{"formula": "L21 MnCo2Al", "case": "Cu_Co, 6.25% Cu", "xc": "PBEsol+DMFT", "largest lasting moment of a d shell in the paramagnet [μB]": 3.234, "largest instantaneous moment of a d shell [μB]": 3.454}
{"formula": "Sr2NiCu", "sg": "P63/mmc", "case": "(10-10) surface, 3.6 Å film", "xc": "PBEsol", "density of states within about 0.2 eV of the Fermi level [states/eV per atom]": 0.591}
{"formula": "orthorhombic LaIr2SnSb", "sg": "Cmme, No. 67", "case": "Ge_Sn, 1 in 6", "xc": "r2SCAN", "density of states within about 0.4 eV of the Fermi level [states/eV per atom]": 0.566}
{"formula": "rhombohedral FeCuO3", "sg": "R-3, No. 148", "xc": "r2SCAN+rVV10", "remark": "not the ground state; doubtful: it includes the strain energy of another functional's geometry", "formation energy [eV per atom]": -1.17}
{"formula": "monoclinic Y6AsSe5", "sg": "C2/m, No. 12", "case": "N_Se (site 2 of 3), 1 in 15", "xc": "HSEsol", "density of states within about 0.4 eV of the Fermi level [states/eV per atom]": 0.338}
{"formula": "orthorhombic Ba2Pt3PdGa4", "sg": "C222, No. 21", "case": "Pb_Ga (site 2 of 3), 1 in 12", "xc": "PET-OMAD-S (machine-learned potential)", "substitution energy [eV]": 0.82}
{"formula": "rhombohedral Na2LiScCl6", "sg": "R3, No. 146", "case": "Cd_Na (site 2 of 2), 1 in 6", "xc": "r2SCAN+rVV10", "substitution energy [eV]": 3.41}
{"formula": "tetragonal Pd3CuIn2", "sg": "P4/mmm, No. 123", "case": "(110) facet, 4.6 Å film", "xc": "PET-MAD-S 1.6 (machine-learned potential)", "surface energy [J/m²]": 1.02}
{"formula": "orthorhombic VCr3", "sg": "Cmcm, No. 63", "case": "(010) facet, 8.0 Å film", "xc": "PBEsol", "density of states within about 0.2 eV of the Fermi level [states/eV per atom]": 0.947}
{"formula": "V2Pt3S3Se7", "case": "atomically thin sheet", "xc": "HSE06", "theoretical widest gap near the Fermi level [eV]": 0.914, "theoretical gap between filled and empty levels [eV]": 0.914, "largest spin moment on one atom [μB]": 1.252}
{"formula": "tetragonal RuCo2NiAl4", "sg": "P4/mmm, No. 123", "case": "Mn_Ru, 1 in 4", "xc": "HSE06", "spin polarisation near the Fermi level [%]": 8.65, "net spin moment of the cell [μB]": 11.19, "largest spin moment on one atom [μB]": 3.651}
{"formula": "tetragonal YGe2TaO8", "sg": "I-4, No. 82", "case": "neutral Li_i, 24-atom cell, from the pure elements", "xc": "r2SCAN", "formation energy [eV]": 0.26}